{"formula": "clean (0001) surface of ruthenium", "case": "surface Ru atom (bonded to 9 Ru, and to C of the adsorbate; level with the adsorbate-free surface's top heavy atom; one of 4 alike) beside reacted Pt(MeCp)Me3 (split into C2H6Pt (on Ru), C6H7 (on Ru) and CH3 (on Ru)), coverage 0.99 per nm²", "xc": "r2SCAN+rVV10", "remark": "other products may be lower", "shortest bond length Ru-Ru [Å]": 2.54, "longest bond length Ru-Ru [Å]": 2.75, "bond length Ru-C (to the adsorbate) [Å]": 2.34}